Computed values

According to PBEsol, a neutral V_Ca center in CaMg₆La [P6̄m2] (48-atom supercell, referenced to the pure elements) has a formation energy of 1.49 eV.

According to r2SCAN+rVV10, a (110) film of LaAlGe (about 8 Å thick) has a work function φ of 3.65 eV.

According to r2SCAN+SOC, UCuBi₂ [P4/nmm] (remark: not the ground state) has a near-Fermi-level density of states (DOS, window half-width ≈ 0.2 eV) of 0.633 states/eV per atom, a max. atomic spin moment ms of 2.458 μB and a maximum absolute local orbital moment of 1.908 μB.

At the PBEsol level, a P_Te center in Co₂PtTe₄ [I4₁/amd] (1/16 substitution) shows a near-Fermi-level density of states (DOS, window half-width ≈ 0.4 eV) of 0.476 states/eV per atom.

At the PBEsol level, BaCu₂InSe₃S [Cm] shows an E_form of -0.72 eV per atom.

According to r2SCAN, Sr₂MgAu(110) [P4/mmm] (film thickness 16.1 Å) has a work function φ of 2.58 eV.

At the r2SCAN+D3(BJ)+SOC level, SnGe₃(110) [I4̄2d] (film thickness: 8.3 Å, termination: H) shows an electron affinity of 3.49 eV.

At the TM level, the (110) surface of LaNi2GeSb [P4/nmm] (8.6 Å film) shows a near-Fermi-level density of states (DOS, window half-width ≈ 0.2 eV) of 0.701 states/eV per atom.

According to HISS, NaTl₂CrCl₆(112̄0) [P3̄m1] (film thickness 6.9 Å) has an electron affinity of 3.63 eV.

According to r2SCAN, Ag₃Sn(100) [I4/mmm] (film thickness 6.3 Å) has a work function φ of 4.30 eV.

According to TM, K₂NaCuF₆ [Fm3̄m] has a max. atomic spin moment ms of 1.138 μB.

According to LDA, NbW3CoNi3Ge4 [Pm] (remark: doubtful: it includes the strain energy of another functional's geometry) has an E_form of -0.21 eV per atom.